Calculated properties

At the rev-vdW-DF2 level, BO on Mo(111) shows a minimum bond length from adsorbed-species boron to surface molybdenum of 2.28 Å, a minimum bond length from adsorbed-species oxygen to surface molybdenum of 2.38 Å and a B–O bond distance in the adsorbate of 1.39 Å.